Simulation summary

thermal ALD of Rh on Rh(111) from Rh(MeCp)(chd), then NH3, then H2, doses: 10 Pa for 2 s then 100 Pa for 10 s then 100 Pa for 10 s, with 5 s purges, chd: 1,3-cyclohexadiene / a mean-field microkinetic model on r2SCAN+rVV10//rev-vdW-DF2 (worse than guessing on published processes) (remark: this model missed its lab check; the model has no sink for the precursor's carbon, so any that stays limits growth; the slab's lower magnetic state isn't used; self-limited growth) / net number of Rh atoms deposited per unit area per cycle at 400 °C 2.1 atoms/nm²